Computed values

Compound & Space group & Case & Functional & Remark & Result \\
\hline
gas-phase ion-pair formation e⁻ + GaCl2(OiPr) → GaCl2⁻ + OiPr⁺ (rearranged) + e⁻ & - & - & B2GP-PLYP-D3(BJ)//ωB97X-D3(BJ) & not checked against measurements & thermochemical threshold at 0 K 6.40 eV \\
gaseous AlH(OtBu) & - & name: (tert-butoxo)hydridoaluminium & binary-encounter-Bethe (BEB) theory on Hartree-Fock orbitals with an ωB97M-V threshold & not checked against measurements & total electron-impact ionization cross section Q$_{ion}$(50 eV) 14.5 Å²; total electron-impact ionization cross section Q$_{ion}$(70 eV) 15.3 Å²; total electron-impact ionization cross section Q$_{ion}$(100 eV) 14.8 Å²; total electron-impact ionization cross section Q$_{ion}$(200 eV) 11.7 Å²; total electron-impact ionization cross section Q$_{ion}$(500 eV) 6.83 Å²; total electron-impact ionization cross section Q$_{ion}$(1000 eV) 4.13 Å² \\
RuO(MeCp) adsorbed on Ru(0001) & - & - & rev-vdW-DF2 & this method missed its lab check & formation energy taking Ru(s), CH$_{4}$(g), H$_{2}$O(g) and H$_{2}$(g) as the reference states 5.33 eV \\
(O$_{2}$)_i in low-density a-InGaZnO$_{4}$ (ρ = 5.53 g cm⁻³) & - & site bordering a void, geometry at charge 0: spin-triplet O$_{2}$, both O atoms without metal bonds & HSE06 & a learned potential made the glass; not checked against measurements, and a related check on crystals missed; one site in one model & effective electron–electron correlation energy U 0.36 eV \\
α-MoCl$_{2}$ & - & - & rev-vdW-DF2 & - & top of the phonon spectrum, neglecting LO/TO splitting 371 cm-1; E$_{ZPE}$ 0.040 eV/atom; phonon entropy at 298 K per mole of formula units 87.4 J/(mol K) \\
clean TiN(100) & - & reaction [C4H7O]* + Ru(EtCp)2 → EtCp* + [C4H7O]Ru(EtCp)* (Ru(EtCp)2 = bis(ethylcyclopentadienyl)ruthenium) at a full inhibitor layer of butanal (bound by butanal → C4H7O* + ½ H2; 5.6 per nm²), less one molecule per cell,, supercell area 1.78 nm², p$_{gas}$ = 10 Pa & transition-state theory on r2SCAN+rVV10 & not checked against measurements; from a constrained structure, not a true saddle; with estimated vibrations & log₁₀ of the Arrhenius prefactor for the surface reaction starting from the adsorbed state, in s⁻¹, at 250 °C 13.5; base-10 logarithm of the unimolecular rate constant from the adsorbed state in s⁻¹ at 250 °C -27.2 \\
aqueous oxidation of the Si-Si bond of SiH2-SiH2 in the ring SiH2(SiH2)3 (a cluster model of amorphous silicon) by HO2⁻ & - & 3 further explicit waters, etchant at 1 mol/L, a second alternative to the lowest path found, multistep oxidation & PBE0-D3(BJ)/SMD//B3LYP-D4 & this method missed its lab check & free energy of activation ΔG$_{act}$ (25 °C, max. rise from reactants or any prior minimum) 41.0 kJ mol⁻¹ \\
interface model 2 of SiO$_{2}$ on Si(110) & - & Si dangling bond (backed by three Si, a centre of the Pb family) near the interface, 1.2 angstroms inside the silicon from interface 1 & r²SCAN & one site in one model; the same calculation in HSE06 failed its lab check & defect effective U parameter centered on charge state 0 0.86 eV \\
BuOH adsorbed on dried amorphous SiO2, with strained, exposed Si and 1.4 free OH per nm² & - & adsorbed as the whole molecule, 0.69 per square nanometre & r2SCAN+rVV10 & one small patch, and a learned potential made the glass; the surface is metastable, as it has a lower form & Bader charge on the adsorbate (net, positive for electron loss) 0.03 e; E$_{vac}$(after adsorption) − E$_{vac}$(before adsorption) -0.89 eV \\
the reactant complex of the gas-phase abstraction GaF3 + SiH3 → GaF2 + SiH3F & - & doublet & r2SCAN-D4//ωB97X-D3(BJ) & not checked against measurements & enthalpy relative to the separated reactants at 298 K -57.3 kJ mol⁻¹ \\
intermetallic MgZr$_{2}$ & R$\bar{3}$m & - & RPBE + Boltzmann transport with electron-phonon scattering & the same calculation in r2SCAN missed its lab check & a-axis phonon-limited resistivity at 295 K 39.4 μΩ-cm; ρ$_{ph}$ along the c axis at 295 K 187 μΩ-cm; resistivity due to phonon scattering at T = 295 K (1/σ$_{avg}$, with σ averaged over directions) 53.5 μΩ-cm; EMFP at 295 K (ρλ product / phonon-limited resistivity) 4.02 nm \\
hydroxyl-covered (0001) face of alpha-Al$_{2}$O$_{3}$ bearing 15.3 bridged OH groups per square nanometre & - & Al atom (in AlCl; bonded to Cl, and to 3 O of the surface) of the adsorbed product of the step O-H* + O-AlMeCl* → (O)2AlCl* + CH4 (earlier: AlMe2Cl monomer binds at O-H and loses Me as CH4), surface concentration Γ = 0.73 nm⁻² & r2SCAN on r2SCAN+rVV10 geometries & the product may have lower forms & ground-state q$_{Bader}$(Al) 2.46 e; Bader atomic charge q(Al) in the core-hole final state, hole charge counted 2.88 e; Bader electrons gained by the adsorbate upon core-hole creation (overestimates the charge transfer) 0.39 \\